{"formula": "CoAu2CuSn4", "sg": "P3m1, #156", "case": "neutral antisite Cu on the Au sublattice (CuAu) (next to 1 Au, 1 Cu and 6 Sn), 32-atom supercell, elemental reference states", "xc": "HSE06 hybrid DFT", "remark": "doubtful: it includes the strain energy of another functional's geometry", "E_form [eV]": 0.30}
{"formula": "Zr5Cu3", "sg": "P4/mmm, #123", "case": "neutral vacant Cu site (VCu) (12-fold site), 32-atom simulation cell, Cu-rich chemical potentials", "xc": "PET-OMAD-S (machine-learned potential)", "remark": "doubtful: the cells may differ in a second way, such as a distortion that only some of them made, so their differences needn't come from the stated change", "E_form [eV]": 0.86}
{"formula": "TaRhNiCu", "sg": "I-4m2, #119", "xc": "HSE12s", "theoretical band gap [eV]": 0.00}
{"formula": "Ca4GeS5", "sg": "I4", "xc": "PET-OMat-S (machine-learned potential)", "Hill shear modulus [GPa]": 35.55, "VRH-averaged elastic modulus E [GPa]": 87.32, "C11 [GPa]": 115.5, "C12 [GPa]": 27.71, "C13 [GPa]": 20.06, "C33 [GPa]": 115.5}
{"formula": "MgY2Cu2", "sg": "P4/mbm", "case": "(100) surface, 11.4 Å film", "xc": "HSE06 hybrid DFT", "work function Φ [eV]": 3.13}
{"formula": "Zr4GaSb", "sg": "P4/mcc, #124", "case": "neutral vacant Ga site (VGa), calculated in a cell of 24 atoms", "xc": "HSE06 hybrid DFT", "D(E) averaged from about 0.4 eV below to about 0.4 eV above EF [states/eV per atom]": 0.473}
{"formula": "SrYAgSSe2(110) surface", "sg": "Cmcm, #63", "case": "3.9 Å slab", "xc": "HSE06 hybrid DFT", "γ_surf [J/m^2]": 0.64}
{"formula": "InGaAl2P4", "sg": "P2221", "xc": "SCAN", "theoretical largest gap near EF [eV]": 1.799, "theoretical HOMO-LUMO gap [eV]": 1.799}
{"formula": "NbW6Mo5", "sg": "Immm, #71", "case": "neutral vacant Mo site (VMo) (site 1 of 3), calculated in a cell of 24 atoms", "xc": "r2SCAN meta-GGA", "D(E) averaged from about 0.4 eV below to about 0.4 eV above EF [states/eV per atom]": 0.519}
{"formula": "Ga5P3As2", "sg": "C2", "case": "(100) surface, 17.5 Å film", "xc": "DFT (PBEsol)", "γ_surf [J/m^2]": 1.14}
{"formula": "YScAl2N4", "sg": "R3m", "case": "(11-20) surface, 4.7 Å film", "xc": "DFT (PBEsol)", "remark": "doubtful: the cell isn't fully relaxed", "theoretical band gap [eV]": 1.19}
{"formula": "Ag2CuSnSe4", "sg": "I-42m", "case": "(100) surface, 14.2 Å film", "xc": "DFT-LDA", "remark": "doubtful: it includes the strain energy of another functional's geometry", "γ_surf [J/m^2]": 0.67}
{"formula": "Ni2Ag2In5Bi", "sg": "P3m1, #156", "case": "Pb-for-In substitution (PbIn) (6-fold site), sublattice concentration 1/15", "xc": "AM05", "D(E) averaged from about 0.4 eV below to about 0.4 eV above EF [states/eV per atom]": 0.441}
{"formula": "Nb3Mo13", "sg": "Pm-3m, #221", "xc": "r²SCAN+D3(BJ)-ATM", "remark": "doubtful", "D(E) averaged from about 0.4 eV below to about 0.4 eV above EF [states/eV per atom]": 0.455}
{"formula": "titanium orthosilicate (TiSiO4)", "sg": "P-42_1m, #113", "case": "(001) surface plane, 5.7 Å slab", "xc": "DFT (PBEsol)", "theoretical band gap [eV]": 2.64}
{"formula": "PdTeI2", "case": "S-for-I substitution (SI) (2-fold site) in a sheet, x_S = 12.5%", "xc": "HSE06 hybrid DFT", "remark": "doubtful", "work function Φ [eV]": 6.24}
{"formula": "Fr2VOF5", "sg": "I4mm, #107", "case": "N-for-O substitution (N_O), sublattice concentration 1/4", "xc": "HSE06+SOC", "theoretical HOMO-LUMO gap [eV]": 2.098, "net spin magnetisation per cell [μB]": 0.997, "maximum local spin moment [μB]": 0.883, "maximum absolute local orbital moment [μB]": 0.048}
{"formula": "In7As4Sb3", "sg": "R3, #146", "case": "P-for-As substitution (PAs) (site 2 of 2), sublattice concentration 1/8", "xc": "HSE06 hybrid DFT", "theoretical largest gap near EF [eV]": 0.323, "theoretical HOMO-LUMO gap [eV]": 0.323}
{"formula": "ZrWN", "sg": "P4/nmm, #129", "case": "P-for-N substitution (PN), sublattice concentration 1/8", "xc": "DFT (PBEsol)", "ΔE_sub [eV]": 1.94}
{"formula": "ordered Zr4NiAl0.5Ga0.5", "sg": "P422, #89", "xc": "r2SCAN meta-GGA", "theoretical band gap [eV]": 0.00}
{"formula": "Ba5Nb4O15", "sg": "P-3m1", "case": "Mn substituting for Nb (3-fold site), 1 in 4", "xc": "LDA+U", "net spin magnetisation per cell [μB]": 2, "maximum local spin moment [μB]": 2.386}
{"formula": "LaNdNi4Ge2Sb2", "sg": "Imma, #74", "xc": "vdW-DF2", "D(E) averaged from about 0.4 eV below to about 0.4 eV above EF [states/eV per atom]": 0.744, "spin polarization near the Fermi level [%]": 26.06, "maximum local spin moment [μB]": 3.085}
{"formula": "ordered PtTe0.75Se1.25", "sg": "Pm, #6", "xc": "DFT (PBEsol)", "average distance from Te to its 3 nearest neighbors [angstrom]": 2.663, "average distance from Se to its 3 nearest neighbors [angstrom]": 2.552}
{"formula": "Co2AgCu(11-20) surface", "sg": "R-3m, #166", "case": "6.5 Å slab", "xc": "HSE06 hybrid DFT", "net spin moment [μ_B/atom]": 0.98}
{"formula": "CrRh3(311) surface", "sg": "Pm-3m, #221", "case": "4.5 Å slab", "xc": "DFT (PBEsol)", "nearest-neighbor distance averaged over all atoms [angstrom]": 2.258, "slab thickness between the outermost nuclei [angstrom]": 2.750, "minimum interatomic distance [angstrom]": 2.154}
{"formula": "Tl2PdClBr3", "sg": "Amm2, #38", "xc": "r2SCAN meta-GGA", "formation energy per atom [eV atom⁻¹]": -0.90}
{"formula": "LaZnAs2", "sg": "P4/nmm", "case": "(100) surface, 8.1 Å film", "xc": "r2SCAN meta-GGA", "γ_surf [J/m^2]": 0.57}
{"formula": "ZnInAsTe", "sg": "R3m, #160", "case": "Cl-for-Te substitution (ClTe), sublattice concentration 1/7", "xc": "HSE06 hybrid DFT", "theoretical largest gap near EF [eV]": 0.924, "theoretical HOMO-LUMO gap [eV]": 0.000}
{"formula": "Y2Pd6B", "sg": "P4/mmm", "case": "neutral Pd vacancy (13-fold site), 36-atom cell", "xc": "optB88-vdW", "D(E) averaged from about 0.4 eV below to about 0.4 eV above EF [states/eV per atom]": 0.356}
{"formula": "Ag25Ge2", "sg": "Immm, #71", "case": "dopants close together", "xc": "r2SCAN meta-GGA", "remark": "doubtful", "D(E) averaged from about 0.4 eV below to about 0.4 eV above EF [states/eV per atom]": 0.225, "energy change ΔE on forming the pair from isolated defects [eV]": 0.054}
{"formula": "KS", "sg": "P-62m", "case": "N substituting for S (site 1 of 2), 1 in 18", "xc": "DFT (PBEsol)", "net spin magnetisation per cell [μB]": 0.999, "maximum local spin moment [μB]": 0.407}
{"formula": "YZr2Zn", "sg": "P4mm, #99", "case": "neutral vacant Zr site (VZr) (next to 1 Y, 4 Zn and 8 Zr), 32-atom supercell, elemental reference states", "xc": "r²SCAN+SOC", "remark": "doubtful: it includes the strain energy of another functional's geometry", "E_form [eV]": 1.98}